* GeZrO4 (P-4m2, no. 115): PBEsol me* 0.26 m0
* TiSi3C4 (P3m1, no. 156): LDA me* 0.42 m0
* WMo3S3Te5 (Pm, no. 6), (001) plane strained biaxially by +1.6%, remaining dimensions unchanged: PBEsol me* 0.61 m0
* α-quartz SiO2 (P3221), at 5 GPa: PBE+D3(BJ) me* 0.48 m0 [measured: SiO2 (amorphous): electron mass = 0.5 m_e (film, tunnelling effective mass, thermally grown thin oxide, Fowler-Nordheim tunnelling)]
* AgScF4 (R-3m, no. 166): LDA (VWN) me* 0.62 m0
* Mg3NCl3 (Pm-3m, no. 221): PBE me* 0.25 m0
* AgSbCl4 (C2/m), +3% biaxial strain in the (100) plane: vdW-DF-cx (remark: doubtful) me* 0.85 m0
* Sr2HfTiO6 (Amm2, no. 38): WC me* 1.74 m0
* GeSiO4 (P-6m2, no. 187), under 8 GPa pressure: PBE me* 0.55 m0
* La2Y2N3F3 (Pm, no. 6), uniaxially strained by -1.6% along [001]: PBE me* 0.59 m0
* SiGe5N8 (I-4, no. 82), ε_biax = +0.75% in the (001) plane: PBE me* 0.24 m0
* HgNBr (P21/c, no. 14), under 4 GPa pressure: PBE me* 0.28 m0
* Na2TaNbO6 (Fm-3m): PBEsol (remark: doubtful) me* 0.39 m0
* WMoO6 (Pmm2, no. 25): PBE (remark: doubtful: the gap is so narrow that the bands may be inverted) me* 0.23 m0
* HfSiC2 (P3m1), on the lattice of TiSiC2: WC me* 0.56 m0
* Al3As2Sb (Imm2), +1.12% shear strain between [100] and [001]: LDA me* 0.34 m0